First-principles data

r²SCAN run on amorphous InGaZnO4, O atom (bonded to 2 Ga and 1 Zn; 2.91 Å from the defect) at an O vacancy holding two H (charge +2; as one H on metal and a hydroxyl; the missing O was bonded to 3 In and 1 Ga; nearest metals In at 2.1 Å, In at 2.2 Å, Ga at 2.3 Å, In at 2.4 Å and Ga at 3.4 Å) (remark: not checked against measurements; a learned potential made the glass; without the cell's charged background, about 0.2 eV higher per unit of positive charge; with the core hole its sign may differ) finished: initial-state O 1s core-level shift (CLS) from the mean O binding energy in the defect-free film = 0.10 eV, ΔEB(O 1s, initial state) with respect to the same site in the defect-free cell = -0.41 eV